Calculated properties

Task: estimate the PBEsol result for tetragonal Mn2NiMg3 intermetallic in P4/mmm, tetragonal.
Answer: mean density of states in a window of roughly ±0.2 eV centred on EF 0.757 states/eV per atom, degree of spin polarisation around EF -56.66 %, largest local magnetic moment (spin contribution) 3.221 μ_B, MAE (positive for easy axis) 0.067 meV atom⁻¹, magnetocrystalline anisotropy energy density (positive for an easy axis) 0.705 MJ/m³ and orbital moment m_orb of the most strongly magnetic element 0.019 μ_B

Q: What does r²SCAN give for Cs3NbO4 in Imm2?
A: The me* is 0.55 m₀.

Q: What does PBEsol give for Hf3Si5C8 in P3m1?
A: The mean atomic volume is 12.4 Å³ per atom.

Task: estimate the MACE-MPA-0 (machine-learned potential) result for orthorhombic In5PAs4 in Imm2, orthorhombic.
Answer: mean atomic volume 29.0 Å³ per atom

Task: estimate the HSE06 result for cubic magnesium lead oxide (Mg6PbO8) in Fm-3m, cubic.
Answer: mean atomic volume 10.6 Å³ per atom

Q: What does TASK give for tetragonal B2PAs in I-42d, tetragonal ([001] axis strained by +1.6%, remaining dimensions unchanged)?
A: The me* is 0.28 m₀.

Q: What does HISS give for tetragonal rubidium chloride (RbCl2) in I4/mmm, tetragonal (+3% equibiaxial strain in (110), other strain components zero)?
A: The me* is 1.42 m₀.

Task: estimate the r2SCAN+rVV10 result for trigonal vanadium tungsten molybdenum selenide (VWMoSe6) in P3m1, trigonal.
Answer: mass per unit volume 7.206 g/cm3, mean nearest-neighbour (NN) spacing 2.515 Å, a 3.314 Å, c 19.49 Å and V-site bond length averaged over the 6 nearest neighbours 2.485 Å

Q: What does LDA give for LaBiCu2O4 in P-3m1?
A: The me* is 0.85 m₀.

Q: What does BEEF-vdW give for tetragonal vanadium thallium fluoride (VTl2F4) in I4/mmm, tetragonal (under biaxial strain of -3% in the (110) plane)?
A: The mean density of states in a window of roughly ±0.2 eV centred on EF is 0.208 states/eV per atom, the degree of spin polarisation around EF is 87.80 % and the largest local magnetic moment (spin contribution) is 2.627 μ_B.

Task: estimate the PET-OMat-S (machine-learned potential) result for monoclinic Sn3Ge7Si2 in Cm, monoclinic (+2% equibiaxial strain in (010), other strain components zero).
Answer: strain energy 7.879 meV atom⁻¹ and average in-plane stress (tensile positive) 2.322 GPa

Q: What does v2-sregTM give for rhombohedral vanadium gallium oxide (VGaO3) in R3c, rhombohedral?
A: The largest local magnetic moment (spin contribution) is 1.824 μ_B.

Task: estimate the r²SCAN result for hexagonal iron silicide (Fe2Si) in P-62m, hexagonal.
Answer: mean atomic volume 11.5 Å³ per atom

Q: What does r²SCAN give for orthorhombic strontium copper oxide (SrCuO2) in Cmmm, orthorhombic?
A: The bulk modulus is 115 GPa.

Q: What does LDA give for orthorhombic NiAg8In5 intermetallic in Amm2, orthorhombic (at p = 10 GPa)?
A: The mean density of states in a window of roughly ±0.4 eV centred on EF is 0.317 states/eV per atom.

Task: estimate the LAK result for tetragonal strontium gallium germanide (SrGa4Ge3) in P4/mmm, tetragonal.
Answer: mean density of states in a window of roughly ±0.2 eV centred on EF 0.426 states/eV per atom

Q: What does PET-OMat-S (machine-learned potential) give for cubic Hf3Sn intermetallic in Pm-3n, cubic?
A: The mean atomic volume is 21.8 Å³ per atom.

Q: What does HSE06 give for rhombohedral ZnAlPSe in R3m, rhombohedral?
A: The E_form is -0.78 eV atom⁻¹.

Task: estimate the r2SCAN+D3(BJ) result for monoclinic Ga2STe2 in C2/m, monoclinic.
Answer: a 15.15 Å, unit cell dimension b 4.059 Å, c 11.16 Å, mass per unit volume 4.691 g/cm3, mean nearest-neighbour (NN) spacing 2.388 Å and β angle of the conventional unit cell 118.3 deg

Task: estimate the HSE06 result for tetragonal Mg2Ti2Ir2InAl in P-4m2, tetragonal (under biaxial strain of +1% in the (001) plane).
Answer: relative change in the (001) interplanar spacing -1.347 %

Task: estimate the mBEEF result for RhCu3Al6 in P3m1.
Answer: E_form -0.50 eV atom⁻¹

Task: estimate the LDA result for monoclinic C6HF5O in Cc, monoclinic (under uniaxial strain of -2% in the [100] direction).
Answer: theoretical lowest direct band-gap energy E_dir 3.586 eV

Task: estimate the LAK result for TiRuPt2Si5 in P3m1.
Answer: theoretical energy gap 0.00 eV

Q: What does r2SCAN+rVV10 give for orthorhombic lead tin selenide (PbSnSe2) in Amm2, orthorhombic ([010] axis strained by +2%, remaining dimensions unchanged)?
A: The strain energy is 2.768 meV atom⁻¹ and the σ (uniaxial, tension positive) is 1.633 GPa.

Task: estimate the SevenNet-l3i5 (machine-learned potential) result for cubic NbCoCu4 intermetallic in F-43m, cubic (under biaxial strain of -3% in the (001) plane).
Answer: strain energy 21.40 meV atom⁻¹ and average in-plane stress (tensile positive) -9.699 GPa

Task: estimate the PBEsol result for monoclinic Cd3Be2STe4 in Cm, monoclinic.
Answer: mean atomic volume 26.8 Å³ per atom

Q: What does r²SCAN give for CdSnO3 in R-3 (at 10 GPa)?
A: The me* is 0.22 m₀.

Q: What does optPBE-vdW give for FeBi2PbO6 in R3 (R3 order with 100% unlike pairs)?
A: The net magnetic moment μ is 0.40 μB/atom.

Q: What does PBEsol give for monoclinic Zn2GaAl intermetallic in C2/m, monoclinic (+2.4% equibiaxial strain in (001), other strain components zero)?
A: The average in-plane stress (tensile positive) is 3.896 GPa.

Q: What does mBEEF give for trigonal BaFeTeO6 in P312, trigonal?
A: The net magnetic moment μ is 0.22 μB/atom.

Task: estimate the PBEsol result for orthorhombic Zn4SSe2Te in Pmm2, orthorhombic.
Answer: E_form -0.61 eV atom⁻¹

Q: What does optB86b-vdW give for rhombohedral SnCN2 in R-3m, rhombohedral?
A: The theoretical lowest direct band-gap energy E_dir is 1.515 eV.